First-principles data

* trigonal RhMo2S2Se4 in P3m1: r²SCAN calculated band gap 0.0 eV
* tetragonal ordered Sn0.1Si0.9 in I-4: PBEsol mean atomic volume 21 Å^3/atom